Simulation summary

A (101) slab of ordered PbS0.5Se0.5 (I41/amd, No. 141) (thickness t = 10.7 Å) was studied in optB86b-vdW (remark: doubtful: it includes the strain energy of another functional's geometry), where its surface energy σ equals 0.47 J m-2.

Within r2SCAN, In2Ga6AsP3Sb4 (Fmm2, No. 42) is found to have a V/N of 26.1 A^3/atom.

Within PBEsol, InAl3As3Sb (Cm) is found to have a calculated band gap of 0.71 eV.

Within PET-OMAD-S (machine-learned potential), Y6Rh2AlIn5Ge4 (Amm2, No. 38) is found to have a ΔHf of -0.80 eV/atom.